Simulation summary

hcp cobalt metal, Mg on a lattice site
functional: DFT-PBEsol
local moment of the impurity atom: -0.1 μ_B
defect-induced change in total magnetic moment: -2.8 μ_B